We ran r2SCAN on TlSrF₅ (P4/mmm, #123) and found that its net magnetic moment μ is 0.00 μB per atom.

When 2H-PbI₂ is calculated with HSEsol, the net magnetic moment μ is 0.00 μB per atom.

When Li₆CuAsS₂ (P6₃/mmc, #194) is calculated with r2SCAN, the net magnetic moment μ is 0.00 μB per atom.

When Zr₄GeTe₂ (I4/mcm, #140) is calculated with PBE, the net magnetic moment μ is 0.00 μB per atom.

When Ba₄S₃I₂ (C2/m, #12) is calculated with r2SCAN+rVV10, the net magnetic moment μ is 0.00 μB per atom.

We ran r2SCAN on TiTaC₂ (R3̄m, #166) and found that its net magnetic moment μ is 0.00 μB per atom.

When Sr₂CoO₂Cl₂ (I4/mmm, #139) is calculated with PBE, the net magnetic moment μ is 0.35 μB per atom.

When MoSi₂ (F222, #22) is calculated with PBE, the net magnetic moment μ is 0.00 μB per atom.

When Cs₂PtBi₂ (Cmcm, #63) is calculated with r2SCAN+rVV10 (remark: the magnetic order is undecided), the net magnetic moment μ is 0.00 μB per atom.

We ran r2SCAN on AgRe2O6 (P4/mmm) (remark: the magnetic order is undecided) and found that its net magnetic moment μ is 0.00 μB per atom.

We ran r2SCAN on ScZr3 (P63/mmc) and found that its net magnetic moment μ is 0.00 μB per atom.

When Li₂CaSnS₄ (I4̄2m, #121) is calculated with r2SCAN, the net magnetic moment μ is 0.00 μB per atom.

We ran r2SCAN on Cu₂Fe(CN)₄ (C2/m, #12) and found that its net magnetic moment μ is 0.00 μB per atom.

We ran r2SCAN on BaNi₂CoO₆ (P312, #149) (remark: the magnetic order is undecided) and found that its net magnetic moment μ is 0.10 μB per atom.

When YNiO3 (R-3) is calculated with r2SCAN+U+rVV10, the net magnetic moment μ is 0.20 μB per atom.

When CuAu₂TaSe₄ (P4̄2m, #111) is calculated with r2SCAN+D4, the net magnetic moment μ is 0.00 μB per atom.